{"compound": "BeZn₇Te₈", "space_group": "Amm2", "method": "r2SCAN+SOC", "formation energy [eV atom⁻¹]": -0.54}
{"compound": "HfSiGe₅C₇", "space_group": "Cm", "method": "r2SCAN", "formation energy [eV atom⁻¹]": 0.19}
{"compound": "Y₂CoRh₃B₄C₂", "space_group": "C222", "method": "OFR2", "remark": "doubtful: it includes the strain energy of another functional's geometry", "formation energy [eV atom⁻¹]": -0.61}
{"compound": "Nb₃WRh₄Ni₈", "space_group": "I4/mmm", "method": "HSE06", "formation energy [eV atom⁻¹]": -0.27}
{"compound": "AgBi₃Te₄", "space_group": "I4/mmm", "method": "OFR2", "remark": "doubtful: it includes the strain energy of another functional's geometry", "formation energy [eV atom⁻¹]": -0.09}
{"compound": "Zr₂PdS₆", "space_group": "P-1", "method": "PBEsol", "formation energy [eV atom⁻¹]": -1.09}
{"compound": "ScZrRuFe", "space_group": "F-43m", "method": "r2SCAN", "remark": "doubtful: it includes the strain energy of another functional's geometry", "formation energy [eV atom⁻¹]": -0.31}
{"compound": "In₂Ga₂SSe₃", "space_group": "Pm", "system": "2D sheet, 1L", "method": "r2SCAN+D3(BJ)", "formation energy [eV atom⁻¹]": -0.63}
{"compound": "CsHgInCl₆", "space_group": "P312", "method": "r2SCAN+D3(BJ)+SOC", "remark": "doubtful: it includes the strain energy of another functional's geometry", "formation energy [eV atom⁻¹]": -1.45}
{"compound": "Li₃MoO₃F₃", "space_group": "R3", "method": "LDA", "formation energy [eV atom⁻¹]": -2.78}
{"compound": "Cd2SeTe", "space_group": "Pmn21", "method": "PET-MAD-S 1.6 (machine-learned potential)", "formation energy [eV atom⁻¹]": -0.66}
{"compound": "Cd₂Zn₃S₃Se₂", "space_group": "R3m", "method": "SG4", "remark": "doubtful: it includes the strain energy of another functional's geometry", "formation energy [eV atom⁻¹]": -0.59}
{"compound": "Ga3AlSe4", "space_group": "P3m1", "method": "r2SCAN+rVV10", "formation energy [eV atom⁻¹]": -0.72}
{"compound": "Cd₂Zn₂S₃Se", "space_group": "R3m", "method": "PBEsol", "formation energy [eV atom⁻¹]": -0.68}
{"compound": "B₈P₂As₂Bi₃Sb", "space_group": "Pm", "method": "HSE06", "formation energy [eV atom⁻¹]": 0.36}
{"compound": "tetragonal yttrium orthoniobate", "space_group": "I4₁/a", "method": "optB88-vdW", "formation energy [eV atom⁻¹]": -3.63}
{"compound": "MgSc₅Ir₄", "space_group": "P4/mmm", "method": "r2SCAN", "formation energy [eV atom⁻¹]": -0.94}
{"compound": "In₆NSb₃As₂", "space_group": "Cm", "method": "PBEsol", "formation energy [eV atom⁻¹]": 0.02}
{"compound": "In₆Te₃SeS₄", "space_group": "P1", "method": "PBEsol", "formation energy [eV atom⁻¹]": -0.41}
{"compound": "rock-salt uranium monoantimonide", "method": "MACE-MPA-0 (machine-learned potential)", "formation energy [eV atom⁻¹]": -0.14, "expt.": "formation enthalpy -138.5 kJ/mol (298.15 K, direct reaction calorimetry)"}
{"compound": "Co₄PdAl₅", "space_group": "P4/mmm", "method": "BEEF-vdW", "remark": "doubtful: it includes the strain energy of another functional's geometry", "formation energy [eV atom⁻¹]": -0.63}
{"compound": "SrCaPd₂P₂", "space_group": "Pmm2", "method": "LDA", "remark": "doubtful: it includes the strain energy of another functional's geometry", "formation energy [eV atom⁻¹]": -1.06}
{"compound": "MgPdGa", "space_group": "Pnma", "method": "r2SCAN+SOC", "remark": "doubtful: it includes the strain energy of another functional's geometry", "formation energy [eV atom⁻¹]": -0.60}
{"compound": "Al₄SnSiSe₂", "space_group": "I-4", "method": "BLYP", "remark": "doubtful: it includes the strain energy of another functional's geometry", "formation energy [eV atom⁻¹]": -0.46}